DFT results

| Formula | Symmetry | Case | Method | Remark | Result |
|---|---|---|---|---|---|
| C11b NbSi2 | - | (001) surface, 16.3 Å thin film | r2SCAN | - | electronic DOS in a window of about ±0.2 eV centered on the Fermi energy 0.301 states/eV per atom |
| Te | Pm-3m | (111) surface, 7.3 Å film | r2SCAN | doubtful | electronic DOS in a window of about ±0.2 eV centered on the Fermi energy 0.755 states/eV per atom |
| Ba2Ag2CS | No. 187 | (11-20) surface, 4.3 Å thin film | PBEsol | - | electronic DOS in a window of about ±0.2 eV centered on the Fermi energy 0.712 states/eV per atom |
| VNbO4 | No. 44 | (100) surface, 7.9 Å thin film | PBEsol | - | electronic DOS in a window of about ±0.2 eV centered on the Fermi energy 0.267 states/eV per atom; spin polarization near EF 95.17 %; maximum local spin moment 1.279 Bohr magnetons |
| Ru3Ga | No. 139 | (100) surface, 3.7 Å thin film | LDA | - | electronic DOS in a window of about ±0.2 eV centered on the Fermi energy 0.870 states/eV per atom |
| PtAs2 | P-3m1 | (11-20) surface, 9.0 Å film | PW91 | - | electronic DOS in a window of about ±0.2 eV centered on the Fermi energy 0.587 states/eV per atom |
| TaS2 | No. 166 | two-dimensional structure, 3-layer | vdW-DF2 | - | electronic DOS in a window of about ±0.2 eV centered on the Fermi energy 0.654 states/eV per atom |
| ZrTiVN3 | P3m1 | - | PBE | - | electronic DOS in a window of about ±0.2 eV centered on the Fermi energy 0.502 states/eV per atom |
| VNiSi | F-43m | - | AM05 | - | electronic DOS in a window of about ±0.2 eV centered on the Fermi energy 1.351 states/eV per atom; Fermi velocity averaged over the Fermi surface 1.415 10⁵ m/s; spin polarization near EF 76.78 %; maximum local spin moment 0.727 Bohr magnetons |
| TiSnS4 | No. 12 | two-dimensional structure, 3-layer | optB86b-vdW | doubtful | electronic DOS in a window of about ±0.2 eV centered on the Fermi energy 0.164 states/eV per atom |
| CoFe | No. 166 | (10-10) surface, 3.6 Å thin film | PBE | - | electronic DOS in a window of about ±0.2 eV centered on the Fermi energy 1.144 states/eV per atom; spin polarization near EF -69.54 %; maximum local spin moment 2.916 Bohr magnetons |
| Hf4CN2 | No. 139 | - | LDA | - | electronic DOS in a window of about ±0.2 eV centered on the Fermi energy 0.462 states/eV per atom; Hill shear modulus 129.6 GPa; Young's modulus E in the Hill approximation 329.6 GPa; c11 457.8 GPa; c12 164.7 GPa; c13 127.0 GPa |